Simulation summary

## gaseous LuMe3⁺, doublet, cation of: trimethyllutetium
ωB97X-D3(BJ) results
zero-point energy: 2.709 eV

## SiHF2(a) → SiF2(a) + H(a) on the Si-terminated (111) face of TiSi2, Strukturbericht C54
harmonic transition-state theory on optB88-vdW//rev-vdW-DF2 results
remark: the same calculation in rev-vdW-DF2 missed its lab check on barriers
log10(k_f/s⁻¹) at 200 °C: 9.5
log10(k_f/s⁻¹) at 300 °C: 10.0
log10(k_f/s⁻¹) at 400 °C: 10.3
log₁₀(k_−1/s⁻¹), reverse step, per site with θ = 1 for each reacting adsorbate, T = 300 °C: 9.4

## a-InGaZnO4 at a low density of 5.53 g/cm³, In atom (bonded to 5 O; to 6 O without the defect; 2.64 Å from the defect) at an O vacancy holding one H (charge -1; as H on metal; the missing O was bonded to 2 In and 1 Ga; nearest metals Ga at 2.0 Å, In at 2.6 Å, In at 2.9 Å, Ga at 2.9 Å and Zn at 3.3 Å)
r²SCAN results
remark: such values missed their lab check, which had only other elements; a learned potential made the glass; metals trap two of the electrons, and in HSE06 such forms are almost never as stable as charge +1
¹¹⁵In quadrupolar coupling constant C_Q: 227 MHz
asymmetry parameter of the nuclear quadrupole interaction: 0.59

## fluorinated m-HfO2(-111) with 18.3 F/nm², reaction Hf* + 4 F* + 2 Zn(C2H5)2(g) → Hf vacancy + HfF2(C2H5)2(g) + 2 ZnF(C2H5)(g) at a top Hf atom (originally bonded to already come out onto the surface, 6.3 Å from its site, and has 6 F), after surface restructuring, in a cell of 1.31 nm²
HSE06-D3(BJ)//r²SCAN+rVV10 results
remark: r2SCAN+rVV10 missed its lab check on which materials etch; the surface has many rebuilt forms, and lower ones may exist; the surface is metastable, as it has a lower form
total reaction energy per atom removed: 4.83 eV

## polar o-Hf0.5Zr0.5O2 with 12.5% of the cations replaced by Sc and 3.12% of the O sites left vacant as compensation, cell and ions relaxed to zero stress, single Hf14Zr14Sc4O62 SQS cell
HSE06 results
remark: not checked against measurements
computed bandgap (counting any defect levels): 5.29 eV

## Co (No. 194), randomly placed P atoms on Co sites, defect-to-lattice-site ratio 12.0:100, initial spin moments aligned parallel
PBEsol results
smallest nearest-neighbour separation between phosphorus atoms: 2.35 Å
smallest separation between any phosphorus atom and its nearest cobalt neighbour: 2.12 Å
smallest nearest-neighbour separation between cobalt atoms: 2.31 Å

## single gas-phase pair of neutral Ti and Sb atoms, lowest-lying state found, measured from the free-atom dissociation limit
scalar-relativistic ωB97M-V results
remark: not checked against measurements
interatomic potential at 1.2 Å: 75.75 eV
interatomic potential at 1.3 Å: 50.23 eV
interatomic potential at 1.4 Å: 33.56 eV
interatomic potential at 1.5 Å: 22.46 eV
interatomic potential at 1.6 Å: 14.61 eV
interatomic potential at 1.8 Å: 5.573 eV

## single gas-phase pair of neutral F and Tl atoms, lowest-lying state found, measured from the free-atom dissociation limit
scalar-relativistic MP2 results
remark: not checked against measurements
interatomic potential at 0.25 Å: 7063.1 eV
interatomic potential at 0.3 Å: 4545.0 eV
interatomic potential at 0.35 Å: 3062.8 eV
interatomic potential at 0.4 Å: 2148.0 eV
interatomic potential at 0.45 Å: 1547.6 eV
interatomic potential at 0.5 Å: 1133.3 eV

## B_Si with an additional H near the a-SiO2/a-InGaZnO4 interface, model 2, depth in a-SiO2 = 3.0 Å, relative to interface 1
HISS results
remark: one site in one model; not checked against measurements
binding energy E_b referenced to an isolated H atom, positive for a bound state, with the defect charge unchanged at +1: 4.08 eV
binding energy E_b referenced to an isolated H atom, positive for a bound state, with the defect charge unchanged at 0: 5.48 eV
binding energy E_b referenced to an isolated H atom, positive for a bound state, for the Fermi level at the valence band maximum of amorphous InGaZnO4: 4.58 eV

## single gas-phase pair of neutral Sc and Cs atoms, lowest-lying state found, measured from the free-atom dissociation limit
scalar-relativistic LDA results
remark: not checked against measurements
interatomic potential at 0.6 Å: 1064.4 eV
interatomic potential at 0.7 Å: 633.7 eV
interatomic potential at 0.8 Å: 405.3 eV
interatomic potential at 0.9 Å: 271.7 eV
interatomic potential at 1 Å: 185.2 eV
interatomic potential at 1.1 Å: 125.1 eV

## amorphous In2O3, O atom (of a hydroxyl; neighbours In at 2.23 Å (which has 6 O), In at 2.28 Å (6 O), In at 2.38 Å (6 O), In at 2.58 Å (6 O); H at 0.970 Å; 0.97 Å from the defect) at interstitial H (charge +1; as a hydroxyl; nearest metals In at 2.5 Å, In at 2.5 Å, In at 2.6 Å, In at 2.7 Å and In at 2.8 Å)
r²SCAN results
remark: not checked against measurements; a learned potential made the glass; without the cell's charged background, about 0.2 eV higher per unit of positive charge; with the core hole its sign may differ
initial-state O 1s core-level shift (CLS) from the mean O binding energy in the defect-free film: 0.84 eV
O 1s binding energy shift in the initial-state approximation, relative to the same atom without the defect: 1.57 eV

## hydroxylated anatase TiO2(001) surface (4.7 terminal OH/nm²), surface O atom (bonded to Ti, and to Zn of the adsorbate; accepting an H bond from O; 0.1 Å below the adsorbate-free surface's top heavy atom) beside the adsorbed product of the step O-H* + ZnEt2 → O-ZnEt* + C2H6, areal coverage of 0.78 per square nanometer
r²SCAN+rVV10 results
remark: the real surface's full reconstruction is left out; the product may have lower forms
d(O–Ti): 1.75 Å
O–Zn(ads) bond length: 1.90 Å
d(H···A) of the H-bond accepted from O: 1.58 Å

## a shorted capacitor of polar (Pca21) ZrO2 (111) between W(111) electrodes, 6 cation planes thick, bcc W strained to fit the film, abrupt single-domain model, polarization counted from cubic fluorite
RPBE on r²SCAN+rVV10 geometries results
remark: the same calculation in HSE06 missed its lab check; the electrode is strained by up to 7.2%
φ_Bn at the interface where P points from the electrode into the film: 0.72 eV
n-type SBH (polarization into the interface): 0.88 eV
hole Schottky barrier height with polarization pointing away from the interface: 3.24 eV
hole Schottky barrier height with polarization pointing toward the interface: 3.09 eV

## AlMe2Cl adsorbed on fluorinated hexagonal La2O3(0001), with 15.0 F per nm², molecular adsorption, coverage 0.83 nm⁻²
HSE06-D3//r²SCAN+rVV10 results
remark: not checked against measurements; one of several forms of this termination; counts from the monomer, though the vapour can be largely dimers; the surface is metastable, as it has a lower form
E_slab+ads − E_slab − E_ads,free: -1.84 eV

## V (No. 229), O trapped at a vacancy, nearest neighbors of O: 5 V
r²SCAN results
remark: run without spin, though r2SCAN would give the crystal moments; rough, from a coarse k-mesh
relaxation volume: -1.5 Å3

## near-interface H interstitial in nitrided SiO2/4H-SiC on the polar faces, in amorphous SiO2, 1.1 Å from interface 1 (nitrided SiO2 on Si-face 4H-SiC(0001)), bonded to 1 C for q = +2 and 1 Si for q = -1
TASK results
remark: one site in one model; shallow levels aren't counted
q(E_F = E_VBM), 4H-SiC: 1 e
defect charge state with the Fermi level at the conduction band edge of 4H-SiC: -1 e

## [Mg(H2O)6]2+ cation in aqueous media, octahedral coordination, spin singlet
B3LYP-D4/C-PCM with no outer waters results
internuclear distance between the most positively charged H and the O bonded to it: 0.970 Å
ZPE: 380.1 kJ mol⁻¹
harmonic frequency ω of the symmetric stretching vibration of the bonds around Mg: 332 cm^-1
number of atoms coordinated to Mg: 6

## a-In-Ga-O (cation ratio In:Ga = 3:1), O atom (neighbours Ga at 1.86 Å (which has 4 O), In at 2.13 Å (5 O), In at 2.21 Å (5 O); 2.43 Å from the defect) at an O vacancy (charge +2; the missing O was bonded to 3 In and 1 Ga; nearest metals In at 2.2 Å, Ga at 2.3 Å, In at 2.3 Å, In at 2.8 Å and Ga at 3.1 Å)
r²SCAN results
remark: not checked against measurements; a learned potential made the glass; without the cell's charged background, about 0.2 eV higher per unit of positive charge; with the core hole its sign may differ
initial-state O 1s core-level shift (CLS) from the mean O binding energy in the defect-free film: 0.62 eV
O 1s binding energy shift in the initial-state approximation, relative to the same atom without the defect: 0.66 eV

## bare Ru(0001) slab, reaction Ru(dmbd)(CO)3 → Ru(dmbd)(CO)2* + CO* (Ru(dmbd)(CO)3 = tricarbonyl(2,3-dimethylbutadiene)ruthenium), 1.01 nm² slab cell, gas phase at 10 Pa
transition-state theory on r²SCAN+rVV10 results
remark: this method missed its lab check on sticking probabilities; an upper limit; no saddle was found
decadic logarithm of the reaction probability per incident molecule at 250 °C: 0.0

## TiN (No. 225), free-standing 0.49 nm diameter [110] nanowire, modeled as a periodic Ti3N3 cell of 6 atoms
PBEsol on rescaled r²SCAN geometries results
remark: this method missed its lab check on elements' work functions
Φ: 3.63 eV

## the reaction C2* → 2 C* on Rh(111)
RPBE//rev-vdW-DF2 results
E_a from the adsorbed reactant: 1.04 eV

## a-Ga-Zn-O (cation ratio Ga:Zn = 1:2), O atom (bonded to 1 Ga and 3 Zn at 1.93 to 2.02 Å), defect-free, melt-quenched sample 1
r²SCAN with semicore states results
remark: such values missed their lab check; a learned potential made the glass
C_Q(¹⁷O): 1.45 MHz

## gas-phase reaction GeCl2(NHMe2) → GeCl2 + HNMe2
a collision-limit estimate on PBE0-D3(BJ) results
remark: not checked against measurements
log10 of the upper-bound first-order rate constant (s⁻¹) in the high-pressure limit at 200 °C: 6.1
log10 of the upper-bound first-order rate constant (s⁻¹) in the high-pressure limit at 300 °C: 8.2
log10 of the upper-bound first-order rate constant (s⁻¹) in the high-pressure limit at 400 °C: 9.7

## polar o-HfO2 co-doped with cation-site Ta (12.5%) and anion-site N (6.25%), σ = 0, Hf28Ta4O60N4 SQS (one configuration), homogeneous P reversal through Pbcm, O anions traversing the metal planes
r²SCAN+rVV10 results
volume per cation site at the transition state: 32.33 Å3
computed bandgap (at the transition state): 3.52 eV